amorphous phase of In-Ga-Zn-O with 1:3:2 cation stoichiometry, O atom (bonded to 1 In, 1 Ga and 1 Zn at 1.80 to 2.07 Å), pristine, quenched model 1
functional: LAK on r2SCAN geometries
remark: such values missed their lab check; a learned potential made the glass
¹⁷O NMR quadrupolar coupling parameter C_Q: 3.21 MHz

interstitial Cl in amorphous In-Ga-Zn oxide (In:Ga:Zn = 1:3:6), mean over sites, Fermi level at the conduction band minimum, against ½Cl2
functional: HISS
remark: a learned potential made the glass; not checked against measurements
formation energy in charge state -1: -1.68 eV

OH-terminated amorphous Ta$_{2}$O$_{5}$ (4.7 OH nm⁻²), reaction C5H13O2Si* + H* → C3H8 + C2H6O2Si* at a full inhibitor layer of trimethoxy(propyl)silane (bound by Si(nPr)(OMe)3 + H* → SiC5H13O2* + CH4O; 1.6 per nm²), lateral cell area: 1.27 nm²
functional: transition-state theory on optB88-vdW//r2SCAN+rVV10
remark: r2SCAN+rVV10 missed its lab check on layers' densities and losses; one patch of a glass that a learned potential made; the loss may only thin the layer; the slab has a lower form; with estimated vibrations
base-10 logarithm of the per-site net rate in s⁻¹ at 150 °C, assuming no competing reactions: -7.4
base-10 logarithm of the per-site net rate in s⁻¹ at 250 °C, assuming no competing reactions: -3.4
base-10 logarithm of the per-site net rate in s⁻¹ at 350 °C, assuming no competing reactions: -0.8
base-10 logarithm of the per-site net rate in s⁻¹ at 450 °C, assuming no competing reactions: 1.2

bare Co(0001) surface, ordered monolayer of the sulfonic acid C8H18O3S (R-SO3H → RSO3* + ½ H2, R = octyl), coverage 3.17 molecules nm⁻², 1 per surface cell
functional: optB88-vdW on rev-vdW-DF2 geometries
remark: not checked against measurements; noisy by about 0.05 eV
φ (uncoated substrate): 5.23 eV

the gas-phase reaction InCl2(NHtBu) → InCl2(NH2) + Me2C=CH2
functional: PBE0-D3(BJ)
remark: not checked against measurements
ΔH$_{rxn}$ at 298 K: 71.9 kJ mol⁻¹
molar reaction entropy Δ_rS_m at 298 K and 1 bar: 183 J/(mol K)

low-k organosilicate glass (SiCOH) with a 1:1 CH3:Si ratio (Si$_{22}$C$_{22}$O$_{33}$H$_{66}$ supercell), one triplet O2 molecule, at the limiting aperture of a single model cell, centered 1.83 Å from the closest atom of the undeformed glass, with a nearest contact of 2.51 Å from diffusant O to network H
functional: r2SCAN+rVV10
remark: the glass is a bond-switching model; the search can miss sites where the gas takes an electron or reacts; the top is approximate, as no saddle converged
length of the diffusive jump over the energy barrier: 4.7 Å
largest net atomic displacement in the glass network on barrier crossing: 0.8 Å
single-jump E$_{a}$ from the less stable side (coarser settings): 0.09 eV
E$_{TS}$ − E(deeper site) for that single hop at coarser settings: 0.23 eV

adsorbed SiHCl$_{3}$ on amorphous InGaZnO$_{4}$ at an OH coverage of 6.9 groups per nm², coverage 0.86 per nm², reacted: split into SiHCl2 (on O) and Cl (on Ga), 1 Si-Cl bond opened
functional: r2SCAN+rVV10
remark: not checked against measurements; one small patch, and a learned potential made the glass; the surface is metastable, as it has a lower form; other products may be lower
ΔE$_{ads}$, reactive, from the gas phase (exothermic < 0): -2.16 eV

orthorhombic YIrGe (Pnma, no. 62), after r2SCAN structural relaxation, unit cell with b < a < c
functional: LAK + Boltzmann transport with a constant mean free path
remark: not checked against measurements
transverse orbital magnetoresistance Δρ/ρ at Bλ = 100 T nm (averaged over three axes): 0.57 %
transverse orbital magnetoresistance Δρ/ρ at Bλ = 1000 T nm (averaged over three axes): 27 %
relative resistivity change from orbital motion in a longitudinal magnetic field, averaged over three axes at Bℓ = 100 T nm: 0.30 %
relative resistivity change from orbital motion in a longitudinal magnetic field, averaged over three axes at Bℓ = 1000 T nm: 11 %

monoclinic ZrO2 (P21/c), As on O's site, charge +2, spin 1/2, on the O site with 3 Zr at a mean 2.09 Å, about C1 symmetry, nucleus: O with 1 As at 1.90 Å and 3 Zr at 2.21 to 2.24 Å, 1.9 Å from the atom with the most spin
functional: PBEsol on HSE06 geometries
remark: this charge is never the stable one
isotropic part of the ¹⁷O hyperfine tensor: -16.0 MHz
anisotropic ¹⁷O hyperfine coupling constant b (A∥ = a + 2b): -9.13 MHz
¹⁷O nuclear quadrupole coupling e²Qq/h: -4.31 MHz
integrated spin magnetization in the atom's Voronoi volume: 0.059 electrons

zinc-blende SiGe (F-43m), interstitial C, an ordered alloy, charge +1, spin 1/2, about C2v symmetry, nucleus: Si with 4 Ge at 2.33 to 2.41 Å, 3.49 Å from the atom with the most spin, mean of 2 alike
functional: r2SCAN on HSE06 geometries
remark: sensitive to the k-mesh; rough, as it's sensitive to the k-mesh; the isotropic part lacks core polarization
²⁹Si isotropic hyperfine coupling constant: -37.1 MHz
²⁹Si anisotropic hyperfine parameter b (with A∥ = a + 2b): -4.35 MHz

MoSi$_{2}$ (C11b), (112)[1$\bar{1}$0] symmetric tilt GB, Sn on Si site, solute at its minimum-energy site, area per solute 0.82 nm²
functional: r²SCAN
smallest Sn-Si spacing around the Sn solute: 2.59 Å
smallest Sn-Mo spacing around the Sn solute: 2.77 Å
net Bader charge of the Sn solute: 0.33 e
volume of the Voronoi polyhedron around the Sn solute: 18.1 Å^3

β-SiC, $\mathrm{B_{Si}}$ defect, minimum-energy configuration at every charge state
functional: HSE06
remark: not checked against measurements
relaxation volume in charge state 0: -4.2 Å^3
slope of the defect formation energy versus biaxial strain in the (001) plane (tensile positive) for charge state 0: 80 meV/%
dE_f/dε for uniaxial stress ∥ [110] (ε > 0 in tension, q = 0, min. over orientations): 22 meV/%
dE_f/dε for uniaxial stress ∥ [110] (ε > 0 in tension, q = 0, max. over orientations): 62 meV/%

Ge-S bond breaking by H2O in the water-solvated GeH$_{2}$(OH)-SGeH$_{3}$ cluster model of GeS$_{2}$, neat H₂O, associative path, 3 added explicit H₂O
functional: LC-ωPBE-D3(BJ)/SMD//B3LYP-D4
remark: this method missed its lab check
ΔG(separated reactants → reactant complex) at 25 °C: 16.5 kJ mol⁻¹
Gibbs energy change at 25 °C on going from the separated reactants to transition state 1 (Ge-O formation accompanied by 3 H transfers): 92.7 kJ mol⁻¹
ΔG$_{IM}$ relative to the sum of the isolated reactants (adduct intermediate, T = 25 °C): 93.5 kJ mol⁻¹
G$_{rel}$ of the product complex (25 °C, reference: infinitely separated reactants): 37.3 kJ mol⁻¹

zinc blende Al0.67Sc0.33N with Y on 16.7% of the cation sites, stress-free, one quasi-random Al24Sc16Y8N48 cell
functional: LDA
remark: not checked against measurements
energy above the wurtzite phase: 157.1 meV per formula unit

amorphous In-Ga-O with In:Ga = 3:1, In atom (bonded to 6 O; 3.08 Å from the defect) at interstitial H (charge -1; as a hydroxyl; nearest metals In at 2.6 Å, Ga at 2.6 Å, In at 2.8 Å, In at 2.8 Å and In at 3.1 Å)
functional: HSE06 on r2SCAN geometries
remark: such values missed their lab check, which had only other elements; a learned potential made the glass; it may ionize in a larger cell; metals trap two of the electrons, and in HSE06 such forms are almost never as stable as charge +1; includes a lasting rearrangement of the glass
¹¹⁵In nuclear quadrupole coupling constant (C_Q): 121 MHz

the gas-phase dissociative electron attachment e⁻ + SnMe2(OH) → SnMe(OH)⁻ + CH3
functional: r2SCAN-D4//ωB97X-D3(BJ)
remark: not checked against measurements
thermochemical threshold at 0 K: 0.49 eV

a shorted capacitor of polar (Pca21) Hf0.5Zr0.5O2 (001) between W(110) electrodes, 8 cation planes thick, ordered alloy, bcc W strained to fit the film, abrupt single-domain model, polarization counted from cubic fluorite, with 1/2 O added for each outermost cation at its top interface, polarized away from the top interface, at the interface that the polarization points toward
functional: r2SCAN+rVV10
remark: not checked against measurements
number of contacts per unit area between film O and electrode W atoms: 8.8 per nm²
minimum distance between O in the film and W in the electrode: 2.02 Å
average O–W contact length (O in the film, W in the electrode): 2.09 Å
number of contacts per unit area between film Zr and electrode W atoms: 15.1 per nm²
minimum distance between Zr in the film and W in the electrode: 2.82 Å
average Zr–W contact length (Zr in the film, W in the electrode): 3.26 Å

gas-phase reaction GeH3(hmds) → GeH3 + hmds, hmds: bis(trimethylsilyl)amido
functional: a collision-limit estimate on CCSD(T)//PBE0-D3(BJ)
remark: not checked against measurements
log10 of an upper bound on the high-pressure rate constant in s⁻¹ at 200 °C: -22.0
log10 of an upper bound on the high-pressure rate constant in s⁻¹ at 300 °C: -14.8
log10 of an upper bound on the high-pressure rate constant in s⁻¹ at 400 °C: -9.7

gas-phase reaction [Zr(OEt)4]2 → 2 Zr(OEt)4
functional: r2SCAN-D4//PBE0-D3(BJ)
remark: not checked against measurements
ΔH$_{diss}$(298 K): 150.4 kJ mol⁻¹

gas-phase ion-pair formation e⁻ + SeH(OiPr) → Se(OiPr)⁺ + H⁻ + e⁻
functional: PBE0-D3(BJ)//ωB97X-D3(BJ)
remark: not checked against measurements
thermochemical threshold at 0 K: 10.58 eV

amorphous SiO2 with 4.1 OH per nm², reaction O-H* + MoCl5 → O-MoCl4* + HCl at a full inhibitor layer of (tert-butyl)(dimethylamino)dimethylsilane (bound by SiMe2(tBu)(NMe2) + H* → SiC6H15* + C2H7N; 2.1 per nm²), less one molecule per cell,, 1.45 nm² cell, gas at 10 Pa
functional: transition-state theory on optB88-vdW//r2SCAN+rVV10
remark: not checked against measurements; one patch of a glass that a learned potential made; the slab has a lower form; with estimated vibrations
base-10 logarithm of the per-site net rate in s⁻¹ at 250 °C, assuming no competing reactions: 0.0
base-10 logarithm of the per-site net rate in s⁻¹ at 400 °C, assuming no competing reactions: -0.2
base-10 logarithm of the per-site net rate in s⁻¹ at 550 °C, assuming no competing reactions: -0.3

Sb substituting for Si at the Σ9 (221)[1-10] symmetric tilt grain boundary in fluorite CoSi2, solute coverage of one atom per 1.27 nm²
functional: PBEsol
remark: not checked against measurements
change in Griffith work of interfacial separation per solute atom (Rice-Wang, negative if embrittling), solute at the energetically preferred site on either fracture surface: -1.55 eV

amorphous HfO2 with 6.7 OH per nm², reaction O-H* + Ru(EtCp)2 → O-Ru(EtCp)* + EtCpH (Ru(EtCp)2 = bis(ethylcyclopentadienyl)ruthenium) at a full inhibitor layer of (dimethylamino)trimethylsilane (bound by SiMe3(NMe2) + H* → SiC3H9* + C2H7N; 2.5 per nm²), 1.19 nm² cell, gas at 10 Pa
functional: transition-state theory on HSE06-D3(BJ)//r2SCAN+rVV10
remark: not checked against measurements; an unconfirmed saddle; one patch of a glass that a learned potential made; with estimated vibrations
base-10 logarithm of the per-site net rate in s⁻¹ at 150 °C, assuming no competing reactions: -30.6
base-10 logarithm of the per-site net rate in s⁻¹ at 250 °C, assuming no competing reactions: -25.1
base-10 logarithm of the per-site net rate in s⁻¹ at 350 °C, assuming no competing reactions: -21.4

Si$_{3}$N$_{4}$ (amorphous, 4.3 NH$_{2}$ + 4.3 NH per nm²), F atom (bonded to Si of the surface) of reacted NF3 (split into N2 (with N from the slab, with no bond to the surface), 2 × F (on Si) and HF (with H from the slab, with no bond to the surface)), surface concentration Γ = 0.86 nm⁻²
functional: HSE06 ΔSCF on r2SCAN+rVV10 geometries
remark: its lab check passed, but had no case like this; one small patch, and a learned potential made the glass; the surface is metastable, as it has a lower form; other products may be lower
F 1s core-electron binding energy (CEBE) from the adsorbate-free substrate's vacuum level on a scale anchored to one measured line: 689.93 eV